First-principles data

Q: What does HSE06 hybrid DFT give for Ge substituting for In near the a-HfO$_2$/a-In$_3$GaZn$_2$O$_8$ interface (z = 0.7 Å into a-In$_3$GaZn$_2$O$_8$ (z = 0 at interface 2), bonding neighbors: 6 O) (remark: one site in one model; one charge is only metastable; the glass itself may hold the carrier; this method missed its lab check; includes rebonding)?
A: The vertical CTL (-1 → 0) referenced to the VBM of a-In$_3$GaZn$_2$O$_8$ is 1.38 eV, the lattice relaxation energy following the vertical -1 → 0 transition is 1.37 eV and the configuration coordinate displacement ΔQ for the 0/-1 transition is 7.6 amu^½ Å.